Calculated properties

thermal ALD of rhodium on Rh(100) with [RhCl(CO)₂]2 as the precursor and H₂ as the co-reactant, doses: 10 Pa for 2 s then 100 Pa for 10 s, with 5 s purges
functional: a mean-field microkinetic model on optB88-vdW//rev-vdW-DF2 (worse than guessing on published processes)
remark: this model missed its lab check; the model has no sink for the precursor's carbon, so any that stays limits growth; self-limited growth
net areal density of Rh atoms added per cycle at 100 °C: 1.5 atoms/nm²
net areal density of Rh atoms added per cycle at 200 °C: 4.1 atoms/nm²